Simulation summary

| crystal | case | method | remark | shortest distance from the molecule's O to the surface's Cu [Å] | height of the precursor's Ru above the undisturbed layer's top heavy atom [Å] | net Bader charge of the adsorbed molecule [e] |
|---|---|---|---|---|---|---|
| clean Cu(111) | RuO4 adsorbed on a full inhibitor layer of isopropanol (bound by iPrOH → C3H7O* + ½ H2; 3.4 per nm²), 1.48 nm² cell | r²SCAN+rVV10 | the inhibitors move aside, over an unknown barrier | 1.95 | -0.8 | -2.08 |